Simulation summary

| crystal | symmetry | functional | volumetric mass density [g/cc] | ⟨dNN⟩ [Å] |
|---|---|---|---|---|
| Co1 Ga1 Ni1 Ta1 | P4/nmm, tetragonal | PBEsol | 11.97 | 2.543 |